Simulation summary

At the PBEsol level, a MgZn2-type Cd₂Ca(101̄0) slab (film thickness 5.1 Å) shows a surface energy of 0.8 J/m2. According to PBEsol, the (10-11) surface of BaSi2 (space group P6/mmm) (14.5 Å film) (remark: doubtful: the reference from which the result counts may be unsound) has a surface energy of 0.5 J/m2.